First-principles data

Task: estimate the RPBE//rev-vdW-DF2 result for the reaction Co(iPr-dad)* → Co(CH3CH(CH3)NCHCNCH(CH3)CH3)* + H* on Co/Si-terminated CoSi(100) (iPr-dad: 1,4-diisopropyl-1,4-diazabutadiene) (remark: this method puts whole depositions too far uphill).
Answer: ΔE_rxn (species adsorbed separately) 0.23 eV

Q: What does optB88-vdW//rev-vdW-DF2 give for the reaction TiCp(NH)Cl3* → TiCpCl3* + NH* on N/Ti-terminated TiN(100) (remark: this method puts whole depositions too far uphill)?
A: The ΔE_rxn (species adsorbed separately) is 1.64 eV.

Q: What does rev-vdW-DF2 give for the reaction Ti(Cp)* → Ti* + (Cp)* on Al-terminated γ-TiAl(110) (remark: this method puts whole depositions too far uphill)?
A: The ΔE_rxn (species adsorbed separately) is 2.11 eV.

Task: estimate the rev-vdW-DF2 result for the RuSi(110) surface process RuF5* + SiCl3* → RuF4* + SiCl3F* (CsCl-type crystal, terminated by Ru and Si atoms) (remark: this method puts whole depositions too far uphill).
Answer: ΔE_rxn (species adsorbed separately) -0.09 eV

Task: estimate the RPBE//rev-vdW-DF2 result for the surface reaction CHNH2(a) → NH2(a) + CH(a) on Si-terminated MnP-structured RhSi(011) (axes b < a < c) (remark: not checked against measurements).
Answer: ΔE_rxn (species adsorbed separately) -0.08 eV

Task: estimate the optB88-vdW//r2SCAN+rVV10 result for the reaction O-H* + MoCl5 → O-MoCl4* + HCl at a full inhibitor layer of acetic acid (bound by AcOH + OH* → C2H3O2* + H2O; 5.4 per nm²), less one molecule per cell, on amorphous Al2O3 with 7.2 OH per nm² (1.11 nm² cell) (remark: not checked against measurements; a surface atom is drawn up, over an unknown barrier; one patch of a glass that a learned potential made; the reference layer relaxed to a lower form; the slab has a lower form).
Answer: reaction energy to the adsorbed products, relative to the separated reactants -0.58 eV and energy of the separated products relative to the separated reactants 0.05 eV

Q: What does rev-vdW-DF2 give for CH2NH* dissociation to CH2* + NH* on Si-terminated TiSi2 (C54) (111) (remark: not checked against measurements)?
A: The ΔE_rxn (species adsorbed separately) is -0.25 eV.

Task: estimate the RPBE//rev-vdW-DF2 result for CH2C(CH2)CH2O* + O* -> CH2C(CH)CH2O* + OH* on Ru (10-15) (remark: not checked against measurements).
Answer: ΔE_rxn (species adsorbed separately) 0.64 eV

Task: estimate the RPBE//r2SCAN+rVV10 result for the reaction SiHCl(g) → SiHCl* (addition to dangling bonds; the Si atom bridges the two sites) at neighbouring atoms of two dimers in one row (bare Si and bare Si) on 2×1-reconstructed clean Si(001) (2.36 nm² cell) (remark: not checked against measurements; a state with two lone dangling bonds may have a lower, spin-polarized form).
Answer: energy of the product relative to the separated reactants -2.33 eV

Q: What does RPBE//rev-vdW-DF2 give for adsorbed Nb(CH3O)2 + adsorbed H → adsorbed Nb(CH3O) + adsorbed CH3OH on Si-terminated NbSi2(10-12) (remark: this method puts whole depositions too far uphill)?
A: The ΔE_rxn (species adsorbed separately) is 0.75 eV.

Q: What does HSE06-D3(BJ)//r2SCAN+rVV10 give for the ligand transfer O* + SF4 → O-SF3* + F*, which hands F to a top In atom (originally bonded to 5 O) on pristine bixbyite In2O3(111) surface (1.78 nm² cell) (remark: not checked against measurements; other bonds change too; the ligand ends on another atom)?
A: The E(product) − E(separated reactants) is -2.55 eV.

Q: What does rev-vdW-DF2 give for CHCHCH* dissociation into C2H2* and CH* on Mo(110) (remark: not checked against measurements)?
A: The ΔE_rxn (species adsorbed separately) is -1.16 eV.

Task: estimate the ωB97M-V//r2SCAN+rVV10 result for the reaction AlMe3 → AlC2H6* + CH3* (AlMe3 = trimethylaluminium) on amorphous SiO2 with 4.1 OH per nm² (1.45 nm² cell) (remark: not checked against measurements; one patch of a glass that a learned potential made; the slab has a lower form).
Answer: reaction energy to the adsorbed products, relative to the separated reactants -2.67 eV

Q: What does r2SCAN+rVV10//rev-vdW-DF2 give for AlH2(CH3)* dissociation into AlH2* and CH3* on the Al/Ir-terminated IrAl(110) surface (remark: this method puts whole depositions too far uphill; a bond is so stretched that an adsorbate may be little more than its pieces)?
A: The ΔE_rxn (species adsorbed separately) is 0.86 eV.

Q: What does HSE06-D3(BJ)//r2SCAN+rVV10 give for the etch step (*Ge)2SiH2 → the surface without it + SiH2(g) (SiH2 leaving; once the site has reacted with 1 H2) on (100)-oriented Si0.5Ge0.5 with a 2×1 surface whose dimer atoms each carry one H (at the Si that starts bonded to H at 1.49, H at 1.49, Ge at 2.38 and Ge at 2.38 Å, whose 2.38 Å bond breaks, 1.22 nm² cell) (remark: r2SCAN+rVV10 missed its lab check on desorption; one random arrangement of the alloy)?
A: The reaction energy for infinitely separated products is 4.54 eV.

Q: What does optB88-vdW//rev-vdW-DF2 give for formation of cyclo[CH2CH2CHCHCH]* and H* from cyclo[CH2CH2CH2CHCH]* on the CoSi2(110) facet with Co/Si termination (remark: not checked against measurements)?
A: The ΔE_rxn (species adsorbed separately) is 0.68 eV.